At the HSE level, a near-interfacial O vacancy in the Al2O3/GaAs(001) heterostructure (Ga-terminated substrate) (0.1 Å into the amorphous Al2O3 from interface 2, the lower cation-terminated (001) face of GaAs against Al2O3, at a site bonded to 1 Al + 2 Ga) (remark: one site in one model; this method missed its lab check) shows a Fermi contact coupling of 69Ga at the atom carrying the most spin, charge state +1 of 449.6 MHz.
At the HSE level, an N vacancy plus F close to the interface between SiO2 and the (1-100) face of GaN (0.5 Å deep in GaN, measured from interface 1) (remark: one site in one model; this method missed its lab check) shows a Fermi contact coupling of 69Ga at the atom carrying the most spin, charge state +1 of 1178.2 MHz.